Computed values

Within RPBE, ordered Sn0.25Si0.25Ge0.5 (P-4m2) ((001) in-plane biaxial strain of +2%, no out-of-plane cell relaxation) is found to have an energy relative to the unstrained cell of 7.835 meV/atom and a mean in-plane stress, positive in tension of 2.248 GPa.
Within PET-OMAD-S (machine-learned potential), O6 Re1 W1 (P4/mmm) (+2% axial strain in the [001] direction) is found to have an energy relative to the unstrained cell of 9.670 meV/atom and a uniaxial stress, positive in tension of 11.19 GPa.
Mg1 N1 Sb1 Si1 (P3m1) was studied in DFT-HSE06, where its calculated band gap equals 0.84 eV.
Within vdW-DF-C09, Bi2 Sb2 Se3 Te3 (Cm) (pressure: 3 GPa) (remark: doubtful: the gap is so narrow that the bands may be crossed or inverted) is found to have a calculated band gap of 0.12 eV.
Ba2 O6 Ti1 Zr1 (P4/mmm) (initial symmetry Pmm2) was studied in DFT-r2SCAN, where its density equals 6.130 g/cm³, its mean distance to the nearest neighbour equals 2.187 Å, its lattice constant a equals 5.784 Å, its lattice constant c equals 4.127 Å and its shortest distance from Ti to another atom equals 1.980 Å.
Within DFT-PBEsol, Ga1 Mg2 P4 V1 (I-4) is found to have a bulk modulus of 68 GPa.
LaCuNCl (R3m) (at 6 GPa) was studied in DFT-PBE, where its lowest optical phonon at the zone centre (negative if imaginary) equals 99.81 cm⁻¹.
Within DFT (LDA), Bi1 Mg1 (P-6m2) (-2% equibiaxial strain in (0001)) (remark: doubtful) is found to have an energy relative to the unstrained cell of 3.059 meV/atom.
Within PET-OMat-S+D3(BJ) (machine-learned potential), ordered K0.75Li0.25Ge (Pnma) is found to have a volume of 28.4 Å³ per atom.
Nb1 Si2 Ti1 (Cmmm) was studied in MACE-MPA-0 (machine-learned potential), where its volume equals 15.2 Å³ per atom.
As measured, NbO2 (P42/mnm) has a = 4.84, c = 2.99 Å (rutile type, powder) and a density of 5.9 g/cm³ (rutile type). rutile NbO2 (P4_2/mnm) was studied in DFT-PBEsol, where its lattice constant a equals 4.923 Å, its lattice constant c equals 2.887 Å, its density equals 5.929 g/cm³ and its mean distance to the nearest neighbour equals 2.013 Å.
Within GFN1-xTB (tight binding), Al1 Ga5 N6 (P31m) (+1% axial strain in the [11-20] direction) is found to have a volume of 12.9 Å³ per atom.